r²SCAN+rVV10 run on β-Si3N4(0001) with Cl and NH coverages of 6.0 and 6.0 nm⁻², reaction Cl* + MoF6 → F* + MoF5Cl, 1.50 nm² cell finished: dTS(Mo–Cl) of the bond formed in the reaction = 2.54 Å, dTS(F–Si) of the bond formed in the reaction = 1.91 Å, dTS(Cl–Si) of the bond cleaved in the reaction = 2.50 Å, lower bound on the magnitude of the imaginary vibrational frequency at the transition state = 110 cm⁻¹
r²SCAN+rVV10 run on clean NiAl(110) surface, reaction MoOCl4 → MoOCl3* + Cl*, 0.92 nm² cell finished: dTS(Mo–Cl) of the bond cleaved in the reaction = 3.09 Å, lower bound on the magnitude of the imaginary vibrational frequency at the transition state = 53 cm⁻¹
r²SCAN+rVV10 run on H-covered Co(0001) (1 ML, fcc sites), reaction MoO2Cl2 → MoO2Cl* + Cl*, 0.84 nm² cell (remark: an unconfirmed saddle) finished: dTS(Mo–Cl) of the bond cleaved in the reaction = 3.66 Å, lower bound on the magnitude of the imaginary vibrational frequency at the transition state = 35 cm⁻¹